DFT results

Formula & Symmetry & Functional & Remark & Bulk modulus B0 [GPa] & observed \\
\hline
Cu & Fm-3m & PBEsol & - & 165 & bulk modulus 131 GPa \\
zinc-blende GaP & F-43m & PBEsol & - & 85 & bulk modulus 88 GPa (293 K) \\
zinc-blende Si₀.₅Ge₀.₅ & F-43m & PBEsol & - & 82 & - \\
Sc₃HfN₄ & Pm-3m & PET-MAD-S 1.6 (machine-learned potential) & - & 223 & - \\
L12 Ni₃Fe & - & MEAM (force field) & - & 184 & - \\
ordered CuIn₀.₅Al₀.₅O₂ & P-3m1 & PBEsol & - & 156 & - \\
CoVSi & F-43m & PBE & - & 193 & - \\
NbAlN₂Br₂ & Pm & PBE+D3(BJ) & - & 56 & - \\
SnPbSSe & R3m & PET-OMat-S (machine-learned potential) & - & 37 & - \\
WGeSi & I4mm & MACE-MPA-0 (machine-learned potential) & - & 214 & - \\
InSc₃YN₅ & Imm2 & PBEsol & - & 194 & - \\
MoZrN₂ & P-6m2 & MACE-MPA-0 (machine-learned potential) & doubtful: it relaxed to a cell whose proportions differ from the given one's by over 8% & 222 & - \\
Al₆AuPtLa₂ & Cm & MACE-MPA-0 (machine-learned potential) & - & 87 & - \\
ordered Mg₀.₄Zn₀.₆O & Cm & MACE-MPA-0 (machine-learned potential) & - & 124 & - \\
AgY₂KO₄ & C2/m & PBEsol & - & 98 & - \\
CaCl₂ & P-3m1 & PBE+D3(BJ) & - & 17 & - \\